Calculated properties

[hybrid DFT (HSE06)] o-hafnium oxide in Pca21, orthorhombic, N_O–V_O, in the lowest form on its migration path (remark: a rival form or path lies close; not checked against measurements): lowest principal value of the elastic dipole (positive if it expands the crystal) (charge -1, Fermi level at the valence band top) = -1.2 eV, middle principal value of the elastic dipole (positive if it expands the crystal) (charge -1, Fermi level at the valence band top) = -0.3 eV, highest principal value of the elastic dipole (positive if it expands the crystal) (charge -1, Fermi level at the valence band top) = 4.1 eV
[DD-r2SCAN] 3C-silicon carbide, Mg_Si, in its lowest form at each charge (remark: not checked against measurements): lowest principal value of the elastic dipole (positive if it expands the crystal) (charge 0) = 8.8 eV, middle principal value of the elastic dipole (positive if it expands the crystal) (charge 0) = 9.2 eV, highest principal value of the elastic dipole (positive if it expands the crystal) (charge 0) = 15.0 eV